Computed values

crystal; system; method; result
rock salt GaN with Hf on 12.5% of the cation sites and compensating vacancies on 4.17% of the cation sites; stress-free, one quasi-random Ga40Hf6N48 cell; r²SCAN+rVV10; V/N_cation 19.50 Å^3
polar orthorhombic ZrO2 (space group 29) with cation-site Pb at 9.38% and compensating O vacancies on 4.69% of the O sublattice; stress-free, one quasi-random Zr29Pb3O61 cell, uniform polarization reversal with the polar and spacer layers swapping roles; r²SCAN+rVV10; "V‡ per cation site 34.83 Å^3; computed bandgap energy (at the transition state) 3.33 eV"
wurtzite GaN with Y on 16.7% of the cation sites; (0001) film at +1% biaxial strain, one quasi-random Ga40Y8N48 cell; r²SCAN+rVV10; "V/N_cation 24.80 Å^3; axial ratio c/a 1.569; mean wurtzite u value 0.3859; average in-plane stress (positive = tensile, negative = compressive) 3.2 GPa"
rocksalt-structured GaN with 8.33% of its cation sites taken by Ca and 4.17% by Ta; stress-free, one quasi-random Ga42Ca4Ta2N48 cell; r²SCAN+rVV10; V/N_cation 19.71 Å^3
w-AlN:In with In at 33.3% of cation sites; (0001) film at +1% biaxial strain, one quasi-random Al32In16N48 cell, uniform polarization reversal through the layered hexagonal structure; r²SCAN+rVV10; "V‡ per cation site 22.38 Å^3; c/a ratio at the transition state 1.472; computed bandgap energy (at the transition state) 2.16 eV"
zinc blende AlN with Si on 18.8% of the cation sites and compensating vacancies on 6.25% of the cation sites; stress-free, one quasi-random Al36Si9N48 cell; r²SCAN+rVV10; V/N_cation 20.28 Å^3
rocksalt-structured AlN with 12.5% of its cation sites taken by Ca and 12.5% by Si; stress-free, one quasi-random Al36Ca6Si6N48 cell; r²SCAN+rVV10; V/N_cation 17.76 Å^3
w-Al0.75Sc0.25N:La with La at 16.7% of cation sites; (0001) film at +1% biaxial strain, one quasi-random Al28Sc12La8N48 cell; r²SCAN+rVV10; "V/N_cation 25.74 Å^3; axial ratio c/a 1.516; mean wurtzite u value 0.3977; average in-plane stress (positive = tensile, negative = compressive) 2.2 GPa"
w-AlN:Sc with Sc at 27.1% of cation sites; (0001) film at -1% biaxial strain, one quasi-random Al35Sc13N48 cell, lowest unconstrained path found for polarization reversal in 48 formula units; r²SCAN+rVV10; "V‡ per cation site 22.63 Å^3; c/a ratio at the transition state 1.601; computed bandgap energy (at the transition state) 3.46 eV"
Gd–Ga co-doped polar o-phase ZrO2 (Pca2_1) with Gd on 3.12% and Ga on 3.12% of cation sites, compensated by vacancies on 1.56% of O sites; stress-free, one quasi-random Zr30GdGaO63 cell; r²SCAN+rVV10; "V/N_cation 34.03 Å^3; mean anion polar displacement (fluorite reference) 0.258 Å"
polar Pca2₁ phase of Hf0.5Zr0.5O2 with 6.25 cat.% Ge; stress-free, one quasi-random Hf15Zr15Ge2O64 cell; r²SCAN+rVV10; "V/N_cation 33.44 Å^3; mean anion polar displacement (fluorite reference) 0.240 Å"
antipolar orthorhombic (Pbca) HfO2 with Zr on 25% of the cation sites, with the dopants filling adjacent cation planes in turn, normal to the polar phase's c axis; stress-free, Hf24Zr8O64 cell; r²SCAN+rVV10; V/N_cation 33.06 Å^3